First-principles data

cubic ZnS (100)/Bi$_2$GeO$_5$ (100) heterointerface by r²SCAN+rVV10 with HSE06 band edges → valence band lineup (film measured from the substrate) 1.84 eV, conduction band lineup (film measured from the substrate) 1.71 eV
NaF (100)/Cs$_2$HgO$_2$ (001) heterointerface by r²SCAN+rVV10 with HSE06 band edges → valence band lineup (film measured from the substrate) -3.01 eV, conduction band lineup (film measured from the substrate) 2.42 eV
KSbO$_3$–NaSbO$_3$ heterointerface (substrate: SrTiO$_3$(001)) by a dielectric-dependent hybrid with spin–orbit coupling (remark: this method failed a lab check: barrier for electrons) → conduction band lineup (second layer measured from the first layer) 1.64 eV
film of Pt$_3$Te$_4$ (0001) on NaH (100) by r²SCAN+rVV10 (remark: this method failed a lab check: work of separation) → W$_{sep}$ 0.287 J m⁻²